{"formula": "MgZnTe2", "sg": "P-4m2", "case": "2 + 2 superlattice", "xc": "DFT (PBEsol)", "average lattice thermal conductivity at 300 K [W m⁻¹ K⁻¹]": 7.797, "in-plane (⊥ c) lattice thermal conductivity at 300 K [W m⁻¹ K⁻¹]": 8.628, "c-axis lattice thermal conductivity at 300 K [W m⁻¹ K⁻¹]": 6.135, "directionally averaged lattice thermal conductivity at 300 K without isotope scattering [W m⁻¹ K⁻¹]": 8.003}
{"formula": "ordered Sn0.5Si0.5", "sg": "F-43m", "xc": "r2SCAN meta-GGA", "average lattice thermal conductivity at 300 K [W m⁻¹ K⁻¹]": 81.88, "directionally averaged lattice thermal conductivity at 300 K without isotope scattering [W m⁻¹ K⁻¹]": 107.3}